1. PtRh<sub>2</sub>Mg<sub>3</sub>GdLa<sub>2</sub> (Amm2, #38): r2SCAN meta-GGA principal EFG component V<sub>zz</sub> at the La site 3.09 ×10²¹ V/m², EFG asymmetry parameter η at the Gd site 0.11
2. InAu<sub>3</sub> (P6<sub>3</sub>/mmc, #194): r2SCAN meta-GGA principal EFG component V<sub>zz</sub> at the Au site 4.43 ×10²¹ V/m², EFG asymmetry parameter η at the Au site 0.61, Au quadrupolar coupling magnitude 58.6 MHz, highest nuclear quadrupole resonance frequency of gold 31.1 MHz
3. PtIrNi<sub>14</sub> (Amm2, #38): r2SCAN meta-GGA principal EFG component V<sub>zz</sub> at the Ir site -4.75 ×10²¹ V/m², EFG asymmetry parameter η at the Ir site 0.80, Ir quadrupolar coupling magnitude 93.7 MHz, highest nuclear quadrupole resonance frequency of iridium 51.6 MHz, principal EFG component V<sub>zz</sub> at the Pt site -6.80 ×10²¹ V/m², EFG asymmetry parameter η at the Pt site 0.41
4. monoclinic AgCl6Hg2Tl (C2/c): r2SCAN+rVV10 principal EFG component V<sub>zz</sub> at the Hg site -44.9 ×10²¹ V/m², EFG asymmetry parameter η at the Hg site 0.15
5. In<sub>2</sub>AuCu (Amm2, #38): r2SCAN meta-GGA principal EFG component V<sub>zz</sub> at the Au site 18.3 ×10²¹ V/m², EFG asymmetry parameter η at the Au site 0.10
6. Pt<sub>4</sub>PdNi<sub>4</sub> (I4/mmm, #139): r2SCAN meta-GGA principal EFG component V<sub>zz</sub> at the Pt site 1.32 ×10²¹ V/m², EFG asymmetry parameter η at the Pt site 0.10
7. Au<sub>2</sub>YGe<sub>2</sub> (I4/mmm, #139): r2SCAN meta-GGA principal EFG component V<sub>zz</sub> at the Y site -0.05 ×10²¹ V/m², principal EFG component V<sub>zz</sub> at the Au site -8.90 ×10²¹ V/m², EFG asymmetry parameter η at the Au site 0.00, Au quadrupolar coupling magnitude 118 MHz, highest nuclear quadrupole resonance frequency of gold 58.9 MHz
8. CoIr (Pmma): r2SCAN meta-GGA principal EFG component V<sub>zz</sub> at the Ir site -8.45 ×10²¹ V/m², EFG asymmetry parameter η at the Ir site 0.53
9. CuPt<sub>2</sub>Rh<sub>2</sub> (C2/m, #12): r2SCAN meta-GGA principal EFG component V<sub>zz</sub> at the Pt site 1.26 ×10²¹ V/m², EFG asymmetry parameter η at the Pt site 0.43
10. KIrF5 (C2/c): r2SCAN meta-GGA principal EFG component V<sub>zz</sub> at the Ir site -12.6 ×10²¹ V/m², EFG asymmetry parameter η at the Ir site 0.22
11. Sn<sub>2</sub>AuNiBa (P4/nmm, #129): r2SCAN meta-GGA principal EFG component V<sub>zz</sub> at the Au site -3.50 ×10²¹ V/m², EFG asymmetry parameter η at the Au site 0.00, Au quadrupolar coupling magnitude 46.3 MHz, highest nuclear quadrupole resonance frequency of gold 23.2 MHz
12. Sn<sub>4</sub>AuIr<sub>2</sub> (R-3m, #166): r2SCAN meta-GGA principal EFG component V<sub>zz</sub> at the Ir site -9.52 ×10²¹ V/m², EFG asymmetry parameter η at the Ir site 0.00, Ir quadrupolar coupling magnitude 188 MHz, highest nuclear quadrupole resonance frequency of iridium 93.9 MHz, principal EFG component V<sub>zz</sub> at the Au site -32.4 ×10²¹ V/m², EFG asymmetry parameter η at the Au site 0.00
13. AuPdCaBa (R3m, #160): r2SCAN meta-GGA principal EFG component V<sub>zz</sub> at the Pd site -0.04 ×10²¹ V/m², principal EFG component V<sub>zz</sub> at the Au site 6.25 ×10²¹ V/m², EFG asymmetry parameter η at the Au site 0.00, Au quadrupolar coupling magnitude 82.6 MHz
14. Ga<sub>2</sub>ZnBa<sub>8</sub> (C2/m, #12): r2SCAN meta-GGA principal EFG component V<sub>zz</sub> at the Zn site 1.21 ×10²¹ V/m², EFG asymmetry parameter η at the Zn site 0.21, Zn quadrupolar coupling magnitude 3.56 MHz, highest nuclear quadrupole resonance frequency of zinc 1.06 MHz, principal EFG component V<sub>zz</sub> at the Ga site -4.13 ×10²¹ V/m², EFG asymmetry parameter η at the Ga site 0.61
15. InAgBa<sub>3</sub> (Cmcm, #63): r2SCAN+rVV10 principal EFG component V<sub>zz</sub> at the Ag site 1.62 ×10²¹ V/m², EFG asymmetry parameter η at the Ag site 0.62, principal EFG component V<sub>zz</sub> at the In site 3.86 ×10²¹ V/m², EFG asymmetry parameter η at the In site 0.28, In quadrupolar coupling magnitude 72.1 MHz, highest nuclear quadrupole resonance frequency of indium 11.9 MHz
16. NiIr2Te4 (Fd-3m): r2SCAN meta-GGA principal EFG component V<sub>zz</sub> at the Ir site -4.55 ×10²¹ V/m², EFG asymmetry parameter η at the Ir site 0.00, Ir quadrupolar coupling magnitude 89.8 MHz, highest nuclear quadrupole resonance frequency of iridium 44.9 MHz
17. Mn<sub>3</sub>CoMgO<sub>8</sub> (Cm, #8): r2SCAN+U principal EFG component V<sub>zz</sub> at the Mg site 0.29 ×10²¹ V/m², EFG asymmetry parameter η at the Mg site 0.12, Mg quadrupolar coupling magnitude 1.39 MHz, highest nuclear quadrupole resonance frequency of magnesium 0.415 MHz, principal EFG component V<sub>zz</sub> at the Co site 10.8 ×10²¹ V/m², EFG asymmetry parameter η at the Co site 0.92
18. ThPt3Si (I4mm): r2SCAN meta-GGA principal EFG component V<sub>zz</sub> at the Th site 3.74 ×10²¹ V/m², Th quadrupolar coupling magnitude 281 MHz, highest nuclear quadrupole resonance frequency of thorium 84.3 MHz
19. Ga<sub>2</sub>IrRu (P4/mmm, #123): r2SCAN meta-GGA principal EFG component V<sub>zz</sub> at the Ir site -6.57 ×10²¹ V/m², EFG asymmetry parameter η at the Ir site 0.00
20. Sn<sub>6</sub>Se<sub>5</sub>S (C2/m, #12): r2SCAN+rVV10 principal EFG component V<sub>zz</sub> at the S site 0.37 ×10²¹ V/m², EFG asymmetry parameter η at the S site 0.58, S quadrupolar coupling magnitude 0.622 MHz, highest nuclear quadrupole resonance frequency of sulfur 0.328 MHz
21. Ir<sub>2</sub>EuB<sub>2</sub> (Fddd, #70): r2SCAN meta-GGA principal EFG component V<sub>zz</sub> at the Ir site 29.9 ×10²¹ V/m², EFG asymmetry parameter η at the Ir site 0.16
22. PtIrRhHf (Pmmm, #47): r2SCAN meta-GGA principal EFG component V<sub>zz</sub> at the Ir site -6.69 ×10²¹ V/m², EFG asymmetry parameter η at the Ir site 0.07, Ir quadrupolar coupling magnitude 132 MHz, highest nuclear quadrupole resonance frequency of iridium 66.1 MHz, principal EFG component V<sub>zz</sub> at the Pt site 5.24 ×10²¹ V/m², EFG asymmetry parameter η at the Pt site 0.92
23. InAgAu<sub>2</sub> (I4/mmm, #139): r2SCAN meta-GGA principal EFG component V<sub>zz</sub> at the Au site 4.79 ×10²¹ V/m², EFG asymmetry parameter η at the Au site 0.00, Au quadrupolar coupling magnitude 63.3 MHz, highest nuclear quadrupole resonance frequency of gold 31.7 MHz
24. Hg<sub>2</sub>Cs<sub>3</sub>F<sub>7</sub> (I4/mmm, #139): r2SCAN meta-GGA principal EFG component V<sub>zz</sub> at the Hg site -6.34 ×10²¹ V/m², EFG asymmetry parameter η at the Hg site 0.00, Hg quadrupolar coupling magnitude 59.3 MHz, highest nuclear quadrupole resonance frequency of mercury 29.7 MHz